Computed values

Q: What does harmonic transition-state theory on optB88-vdW//rev-vdW-DF2 give for the reaction CH2CHN(CH2)CH2* → CH2CHNCH2* + CH2* on Si-terminated NiSi2(111) (remark: the same calculation in rev-vdW-DF2 missed its lab check on barriers)?
A: The decadic logarithm of the forward rate coefficient in s⁻¹ at 200 °C is 0.2, the decadic logarithm of the forward rate coefficient in s⁻¹ at 300 °C is 2.6, the decadic logarithm of the forward rate coefficient in s⁻¹ at 400 °C is 4.3 and the log10 of the reverse rate constant in s⁻¹ at 300 °C, per site at unit coverages is 5.5.

Task: estimate the harmonic transition-state theory on optB88-vdW//rev-vdW-DF2 result for Sc(C5H5)2Cl* + Al(CH3)2* → Sc(C5H5)2* + Al(CH3)2Cl* on Al3Sc(111) (Al/Sc-terminated) (remark: the same calculation in rev-vdW-DF2 missed its lab check on barriers; the saddle is only one stage's, and another may be higher; DFT didn't follow the whole path).
Answer: log₁₀(k1/s⁻¹), forward step, per site with θ = 1 for each adsorbed reactant, T = 200 °C 7.0, log₁₀(k1/s⁻¹), forward step, per site with θ = 1 for each adsorbed reactant, T = 300 °C 7.9, log₁₀(k1/s⁻¹), forward step, per site with θ = 1 for each adsorbed reactant, T = 400 °C 8.5 and log10 of the reverse rate constant in s⁻¹ at 300 °C, per site at unit coverages 9.6

Task: estimate the harmonic transition-state theory on optB88-vdW//rev-vdW-DF2 result for the reaction Al(iPr-amd)Cl2* → Al(iPr-amd)Cl* + Cl* on Al/Co-terminated CoAl(110) (iPr-amd: N,N'-diisopropylacetamidinate) (remark: the same calculation in rev-vdW-DF2 missed its lab check on barriers; the program warned about an electronic state).
Answer: decadic logarithm of the forward rate coefficient in s⁻¹ at 200 °C 11.3, decadic logarithm of the forward rate coefficient in s⁻¹ at 300 °C 11.6, decadic logarithm of the forward rate coefficient in s⁻¹ at 400 °C 11.8 and log10 of the reverse rate constant in s⁻¹ at 300 °C, per site at unit coverages 3.9

Q: What does harmonic transition-state theory on optB88-vdW//rev-vdW-DF2 give for the TaN(10-11) surface reaction CH3C(CH2)CH3* → CH3C(CH2)CH2* + H* (ε phase, N-terminated slab) (remark: the same calculation in rev-vdW-DF2 missed its lab check on barriers)?
A: The decadic logarithm of the forward rate coefficient in s⁻¹ at 200 °C is 7.6, the decadic logarithm of the forward rate coefficient in s⁻¹ at 300 °C is 8.5, the decadic logarithm of the forward rate coefficient in s⁻¹ at 400 °C is 9.2, the log10 of the reverse rate constant in s⁻¹ at 300 °C, per site at unit coverages is 2.6 and the log₁₀ of the surface reaction probability per collision from the gas phase at 300 °C is 0.0.

Q: What does harmonic transition-state theory on rev-vdW-DF2 give for the reaction Ir(CH2CHCH2)(CO)* → Ir(CO)* + CH2CHCH2* on Si-terminated IrSi(011) (axes b < a < c) (remark: this method missed its lab check on barriers)?
A: The decadic logarithm of the forward rate coefficient in s⁻¹ at 200 °C is 8.0, the decadic logarithm of the forward rate coefficient in s⁻¹ at 300 °C is 8.8, the decadic logarithm of the forward rate coefficient in s⁻¹ at 400 °C is 9.4 and the log10 of the reverse rate constant in s⁻¹ at 300 °C, per site at unit coverages is 8.7.

Q: What does harmonic transition-state theory on optB88-vdW//rev-vdW-DF2 give for the fragmentation of surface-bound CH2C into surface-bound CH2 and a carbon adatom on the (001) face of beta-Mo2N terminated by molybdenum and nitrogen (remark: the same calculation in rev-vdW-DF2 missed its lab check on barriers)?
A: The decadic logarithm of the forward rate coefficient in s⁻¹ at 200 °C is 0.8, the decadic logarithm of the forward rate coefficient in s⁻¹ at 300 °C is 3.0, the decadic logarithm of the forward rate coefficient in s⁻¹ at 400 °C is 4.5 and the log10 of the reverse rate constant in s⁻¹ at 300 °C, per site at unit coverages is 0.7.

Q: What does harmonic transition-state theory on r²SCAN+rVV10//rev-vdW-DF2 give for the reaction CH3NC* → CH2NC* + H* on Al/Rh-terminated RhAl(110) (remark: the same calculation in rev-vdW-DF2 missed its lab check on barriers; the barrier may be too low, as DFT didn't follow the whole path)?
A: The decadic logarithm of the forward rate coefficient in s⁻¹ at 200 °C is -2.1, the decadic logarithm of the forward rate coefficient in s⁻¹ at 300 °C is 0.4, the decadic logarithm of the forward rate coefficient in s⁻¹ at 400 °C is 2.1 and the log10 of the reverse rate constant in s⁻¹ at 300 °C, per site at unit coverages is 5.9.

Task: estimate the harmonic transition-state theory on r²SCAN+rVV10//rev-vdW-DF2 result for scission of surface-bound Ti(HF)NF3 into surface-bound TiNF3 and HF on the N/Ti termination of TiN(100) (remark: the same calculation in rev-vdW-DF2 missed its lab check on barriers; freeing the products takes more than this barrier; a reactant or product has no intact minimum).
Answer: decadic logarithm of the forward rate coefficient in s⁻¹ at 200 °C 8.0, decadic logarithm of the forward rate coefficient in s⁻¹ at 300 °C 8.9 and decadic logarithm of the forward rate coefficient in s⁻¹ at 400 °C 9.5

Task: estimate the harmonic transition-state theory on r²SCAN+rVV10//rev-vdW-DF2 result for the step in which adsorbed CH3C(C)CHCCH3 and adsorbed O react to give adsorbed CH3C(C)CHCCH2 and adsorbed OH on Ru(0001) (remark: the same calculation in rev-vdW-DF2 missed its lab check on barriers).
Answer: log₁₀(k1/s⁻¹), forward step, per site with θ = 1 for each adsorbed reactant, T = 200 °C -2.1, log₁₀(k1/s⁻¹), forward step, per site with θ = 1 for each adsorbed reactant, T = 300 °C 0.6, log₁₀(k1/s⁻¹), forward step, per site with θ = 1 for each adsorbed reactant, T = 400 °C 2.5 and log10 of the reverse rate constant in s⁻¹ at 300 °C, per site at unit coverages 4.5

Q: What does harmonic transition-state theory on optB88-vdW//rev-vdW-DF2 give for SiHN(CH3)2_ads → SiN(CH3)2_ads + H_ads on silicon-terminated TiSi2(111) with the C54 structure (remark: the same calculation in rev-vdW-DF2 missed its lab check on barriers)?
A: The decadic logarithm of the forward rate coefficient in s⁻¹ at 200 °C is 7.3, the decadic logarithm of the forward rate coefficient in s⁻¹ at 300 °C is 8.3, the decadic logarithm of the forward rate coefficient in s⁻¹ at 400 °C is 9.0 and the log10 of the reverse rate constant in s⁻¹ at 300 °C, per site at unit coverages is 9.8.

Task: estimate the harmonic transition-state theory on rev-vdW-DF2 result for formation of cyclo[C(CCH3)CCHCHCH]* and H* from cyclo[C(CCH3)CHCHCHCH]* on the NiAl(110) facet with Al/Ni termination (remark: this method missed its lab check on barriers).
Answer: decadic logarithm of the forward rate coefficient in s⁻¹ at 200 °C 8.2, decadic logarithm of the forward rate coefficient in s⁻¹ at 300 °C 9.1, decadic logarithm of the forward rate coefficient in s⁻¹ at 400 °C 9.7 and log10 of the reverse rate constant in s⁻¹ at 300 °C, per site at unit coverages 8.2

Task: estimate the harmonic transition-state theory on optB88-vdW//rev-vdW-DF2 result for the splitting of CH3NCH* into CH3N* and CH* on the Al3Ta(110) surface with aluminum as the outermost layer (remark: the same calculation in rev-vdW-DF2 missed its lab check on barriers).
Answer: decadic logarithm of the forward rate coefficient in s⁻¹ at 200 °C 3.2, decadic logarithm of the forward rate coefficient in s⁻¹ at 300 °C 4.9, decadic logarithm of the forward rate coefficient in s⁻¹ at 400 °C 6.1 and log10 of the reverse rate constant in s⁻¹ at 300 °C, per site at unit coverages -1.3

Task: estimate the harmonic transition-state theory on rev-vdW-DF2 result for the reaction CHCHCHCHCHC* → CHCHCCHCHC* + H* on Co(0001) (remark: this method missed its lab check on barriers).
Answer: decadic logarithm of the forward rate coefficient in s⁻¹ at 200 °C 7.4, decadic logarithm of the forward rate coefficient in s⁻¹ at 300 °C 8.5, decadic logarithm of the forward rate coefficient in s⁻¹ at 400 °C 9.3 and log10 of the reverse rate constant in s⁻¹ at 300 °C, per site at unit coverages 7.6

Task: estimate the harmonic transition-state theory on r²SCAN+rVV10//rev-vdW-DF2 result for *CH3NH → *CH2NH + *H on Mo5Si3(110) (Si-terminated) (remark: the same calculation in rev-vdW-DF2 missed its lab check on barriers).
Answer: decadic logarithm of the forward rate coefficient in s⁻¹ at 200 °C -5.3, decadic logarithm of the forward rate coefficient in s⁻¹ at 300 °C -2.1, decadic logarithm of the forward rate coefficient in s⁻¹ at 400 °C 0.2 and log10 of the reverse rate constant in s⁻¹ at 300 °C, per site at unit coverages -2.5

Q: What does harmonic transition-state theory on rev-vdW-DF2 give for C2H5* → CH3CH* + H* on Mo(321) (remark: this method missed its lab check on barriers)?
A: The decadic logarithm of the forward rate coefficient in s⁻¹ at 200 °C is 5.7, the decadic logarithm of the forward rate coefficient in s⁻¹ at 300 °C is 6.9, the decadic logarithm of the forward rate coefficient in s⁻¹ at 400 °C is 7.7 and the log10 of the reverse rate constant in s⁻¹ at 300 °C, per site at unit coverages is 5.4.

Q: What does harmonic transition-state theory on optB88-vdW//rev-vdW-DF2 give for the reaction Ir(EtCp)(CO)2* + H* → Ir(CO)2* + EtCpH* on Ir(111) (EtCpH: 1-ethylcyclopentadiene) (remark: the same calculation in rev-vdW-DF2 missed its lab check on barriers; the saddle is only one stage's, and another may be higher; DFT didn't follow the whole path)?
A: The log₁₀(k1/s⁻¹), forward step, per site with θ = 1 for each adsorbed reactant, T = 200 °C is -4.0, the log₁₀(k1/s⁻¹), forward step, per site with θ = 1 for each adsorbed reactant, T = 300 °C is -1.2, the log₁₀(k1/s⁻¹), forward step, per site with θ = 1 for each adsorbed reactant, T = 400 °C is 0.8 and the log10 of the reverse rate constant in s⁻¹ at 300 °C, per site at unit coverages is 0.4.

Task: estimate the harmonic transition-state theory on r²SCAN+rVV10//rev-vdW-DF2 result for CH2OH* → CHOH* + H* on Pt(111) (remark: the same calculation in rev-vdW-DF2 missed its lab check on barriers).
Answer: decadic logarithm of the forward rate coefficient in s⁻¹ at 200 °C 8.7, decadic logarithm of the forward rate coefficient in s⁻¹ at 300 °C 9.3, decadic logarithm of the forward rate coefficient in s⁻¹ at 400 °C 9.8 and log10 of the reverse rate constant in s⁻¹ at 300 °C, per site at unit coverages 5.5

Task: estimate the harmonic transition-state theory on rev-vdW-DF2 result for CH3C(CH2)NC* → CH3C(CH)NC* + H* on Ni(111) (remark: this method missed its lab check on barriers).
Answer: decadic logarithm of the forward rate coefficient in s⁻¹ at 200 °C 9.2, decadic logarithm of the forward rate coefficient in s⁻¹ at 300 °C 10.0, decadic logarithm of the forward rate coefficient in s⁻¹ at 400 °C 10.6 and log10 of the reverse rate constant in s⁻¹ at 300 °C, per site at unit coverages 7.4

Task: estimate the harmonic transition-state theory on rev-vdW-DF2 result for the reaction Pt(PF3)3* → Pt(PF3)2* + PF3* on Si-terminated PtSi(011) (axes b < a < c) (remark: this method missed its lab check on barriers).
Answer: decadic logarithm of the forward rate coefficient in s⁻¹ at 200 °C 9.7, decadic logarithm of the forward rate coefficient in s⁻¹ at 300 °C 10.4, decadic logarithm of the forward rate coefficient in s⁻¹ at 400 °C 10.8 and log10 of the reverse rate constant in s⁻¹ at 300 °C, per site at unit coverages 7.6

Q: What does harmonic transition-state theory on rev-vdW-DF2 give for the reaction cyclo[CH(SiCl2)CHCHCHCH]* → (Cp)* + SiCl2* on Ni-terminated δ-Ni2Si(100) (axes b < a < c) (remark: this method missed its lab check on barriers)?
A: The decadic logarithm of the forward rate coefficient in s⁻¹ at 200 °C is 0.6, the decadic logarithm of the forward rate coefficient in s⁻¹ at 300 °C is 3.1, the decadic logarithm of the forward rate coefficient in s⁻¹ at 400 °C is 4.8 and the log10 of the reverse rate constant in s⁻¹ at 300 °C, per site at unit coverages is 3.6.

Task: estimate the harmonic transition-state theory on rev-vdW-DF2 result for the surface reaction Mo(N(CH3)2)4(ads) → Mo(N(CH3)2)3(ads) + N(CH3)2(ads) on Mo3Si(110) with Si termination (remark: this method missed its lab check on barriers; an adsorbed state has a lower form, perhaps behind a barrier; no saddle was found on the path).
Answer: decadic logarithm of the forward rate coefficient in s⁻¹ at 200 °C 10.7, decadic logarithm of the forward rate coefficient in s⁻¹ at 300 °C 11.2 and decadic logarithm of the forward rate coefficient in s⁻¹ at 400 °C 11.6

Q: What does harmonic transition-state theory on optB88-vdW//rev-vdW-DF2 give for CHNH2(a) → CNH2(a) + H(a) on IrAl(110)-Al/Ir (remark: the same calculation in rev-vdW-DF2 missed its lab check on barriers)?
A: The decadic logarithm of the forward rate coefficient in s⁻¹ at 200 °C is 3.1, the decadic logarithm of the forward rate coefficient in s⁻¹ at 300 °C is 4.8, the decadic logarithm of the forward rate coefficient in s⁻¹ at 400 °C is 6.0 and the log10 of the reverse rate constant in s⁻¹ at 300 °C, per site at unit coverages is 1.4.

Task: estimate the harmonic transition-state theory on optB88-vdW//rev-vdW-DF2 result for the elementary step CH3OH* → CH3O* + H* on Si-terminated MoSi2(10-11) (hexagonal phase) (remark: the same calculation in rev-vdW-DF2 missed its lab check on barriers).
Answer: decadic logarithm of the forward rate coefficient in s⁻¹ at 200 °C 10.5, decadic logarithm of the forward rate coefficient in s⁻¹ at 300 °C 10.9, decadic logarithm of the forward rate coefficient in s⁻¹ at 400 °C 11.2, log10 of the reverse rate constant in s⁻¹ at 300 °C, per site at unit coverages -0.6 and log₁₀ of the surface reaction probability per collision from the gas phase at 300 °C -0.6

Q: What does harmonic transition-state theory on optB88-vdW//rev-vdW-DF2 give for the reaction Al(C2H5)(dmap)* → Al(dmap)* + C2H5* on Al-terminated θ-CuAl2(001) (dmap: 1-dimethylamino-2-propoxide) (remark: the same calculation in rev-vdW-DF2 missed its lab check on barriers)?
A: The decadic logarithm of the forward rate coefficient in s⁻¹ at 200 °C is 6.0, the decadic logarithm of the forward rate coefficient in s⁻¹ at 300 °C is 7.1, the decadic logarithm of the forward rate coefficient in s⁻¹ at 400 °C is 7.8 and the log10 of the reverse rate constant in s⁻¹ at 300 °C, per site at unit coverages is 8.9.

Q: What does harmonic transition-state theory on optB88-vdW//rev-vdW-DF2 give for *SiCl2CH3 → *SiClCH3 + *Cl on NbSi2(10-12) (Si-terminated) (remark: the same calculation in rev-vdW-DF2 missed its lab check on barriers)?
A: The decadic logarithm of the forward rate coefficient in s⁻¹ at 200 °C is 9.8, the decadic logarithm of the forward rate coefficient in s⁻¹ at 300 °C is 10.3, the decadic logarithm of the forward rate coefficient in s⁻¹ at 400 °C is 10.6 and the log10 of the reverse rate constant in s⁻¹ at 300 °C, per site at unit coverages is 7.7.

Task: estimate the harmonic transition-state theory on rev-vdW-DF2 result for SiClI(a) → SiCl(a) + I(a) on CoSi(100)-Co/Si (remark: this method missed its lab check on barriers).
Answer: decadic logarithm of the forward rate coefficient in s⁻¹ at 200 °C 10.2, decadic logarithm of the forward rate coefficient in s⁻¹ at 300 °C 10.6, decadic logarithm of the forward rate coefficient in s⁻¹ at 400 °C 10.8 and log10 of the reverse rate constant in s⁻¹ at 300 °C, per site at unit coverages 11.0

Task: estimate the harmonic transition-state theory on rev-vdW-DF2 result for the reaction SiF* → F* + Si* on Si/Ti-terminated Ti5Si3(0001) (remark: this method missed its lab check on barriers; the program warned about an electronic state).
Answer: decadic logarithm of the forward rate coefficient in s⁻¹ at 200 °C 11.0, decadic logarithm of the forward rate coefficient in s⁻¹ at 300 °C 11.3, decadic logarithm of the forward rate coefficient in s⁻¹ at 400 °C 11.5 and log10 of the reverse rate constant in s⁻¹ at 300 °C, per site at unit coverages 0.9

Task: estimate the harmonic transition-state theory on optB88-vdW//rev-vdW-DF2 result for *TiF4 → *TiF3 + *F on Al3Ti(110) (Al-terminated) (remark: the same calculation in rev-vdW-DF2 missed its lab check on barriers).
Answer: decadic logarithm of the forward rate coefficient in s⁻¹ at 200 °C 2.6, decadic logarithm of the forward rate coefficient in s⁻¹ at 300 °C 4.5, decadic logarithm of the forward rate coefficient in s⁻¹ at 400 °C 5.9, log10 of the reverse rate constant in s⁻¹ at 300 °C, per site at unit coverages 11.2 and log₁₀ of the surface reaction probability per collision from the gas phase at 300 °C 0.0

Q: What does harmonic transition-state theory on optB88-vdW//rev-vdW-DF2 give for CH3OH* dissociation to CH3O* + H* on Cl/Rh(111) with 6.0 Cl atoms/nm² (1.01 nm² cell) (remark: the same calculation in rev-vdW-DF2 missed its lab check on clean surfaces' barriers)?
A: The decadic logarithm of the forward rate coefficient in s⁻¹ at 200 °C is 3.2, the decadic logarithm of the forward rate coefficient in s⁻¹ at 300 °C is 4.9, the decadic logarithm of the forward rate coefficient in s⁻¹ at 400 °C is 6.1, the log10 of the reverse rate constant in s⁻¹ at 300 °C, per site at unit coverages is 8.9 and the decadic logarithm of the reactive sticking coefficient at 300 °C in the absence of blocking by the layer is -4.9.

Q: What does harmonic transition-state theory on r²SCAN+rVV10//rev-vdW-DF2 give for the loss of one F ligand from Al(N(CH3)2)F2* to form Al(N(CH3)2)F* and F* on RuAl(100) with Al termination (remark: the same calculation in rev-vdW-DF2 missed its lab check on barriers)?
A: The decadic logarithm of the forward rate coefficient in s⁻¹ at 200 °C is -1.4, the decadic logarithm of the forward rate coefficient in s⁻¹ at 300 °C is 1.0, the decadic logarithm of the forward rate coefficient in s⁻¹ at 400 °C is 2.8, the log10 of the reverse rate constant in s⁻¹ at 300 °C, per site at unit coverages is 9.3 and the log₁₀ of the surface reaction probability per collision from the gas phase at 300 °C is 0.0.

Q: What does harmonic transition-state theory on optB88-vdW//rev-vdW-DF2 give for the reaction RhF* + H* → Rh* + HF* on Si-terminated MnP-type RhSi(011) (axes b < a < c) (remark: the same calculation in rev-vdW-DF2 missed its lab check on barriers; a bond is so stretched that an adsorbate may be little more than its pieces; the saddle is only one stage's, and another may be higher; the barrier may be far too high, as the path may not begin at the reactant's lowest pose; the path may not begin at the reactant's pose; DFT didn't follow the whole path)?
A: The log₁₀(k1/s⁻¹), forward step, per site with θ = 1 for each adsorbed reactant, T = 200 °C is 1.7, the log₁₀(k1/s⁻¹), forward step, per site with θ = 1 for each adsorbed reactant, T = 300 °C is 3.7 and the log₁₀(k1/s⁻¹), forward step, per site with θ = 1 for each adsorbed reactant, T = 400 °C is 5.0.

Task: estimate the harmonic transition-state theory on r²SCAN+rVV10//rev-vdW-DF2 result for the reaction cyclo[C(CH2CH3)(SiCl)CHCHCHCH]* → (EtCp)* + SiCl* on Ni/Si-terminated NiSi(010) (axes b < a < c) (remark: the same calculation in rev-vdW-DF2 missed its lab check on barriers).
Answer: decadic logarithm of the forward rate coefficient in s⁻¹ at 200 °C 4.3, decadic logarithm of the forward rate coefficient in s⁻¹ at 300 °C 5.8, decadic logarithm of the forward rate coefficient in s⁻¹ at 400 °C 6.9 and log10 of the reverse rate constant in s⁻¹ at 300 °C, per site at unit coverages 0.7